| Compound | Case | Functional | Remark | O 1s binding energy shift in the initial-state approximation, relative to the O mean in the pristine film [eV] | Defect-induced initial-state shift in the O 1s binding energy of the same atom [eV] |
|---|---|---|---|---|---|
| amorphous InGaZnO4 with a low mass density of 4.75 g cm⁻³ | O atom (bonded to 2 In and 1 Ga; 3.52 Å from the defect) at an O vacancy holding one H (charge -1; as H on metal; the missing O was bonded to 3 In; nearest metals In at 2.0 Å, In at 2.6 Å, In at 2.9 Å, Zn at 3.1 Å and In at 3.6 Å) | r2SCAN meta-GGA | not checked against measurements; a learned potential made the glass; metals trap two of the electrons, and in HSE06 such forms are almost never as stable as charge +1; without the cell's charged background, about 0.2 eV higher per unit of positive charge; with the core hole its sign may differ | 0.22 | 0.23 |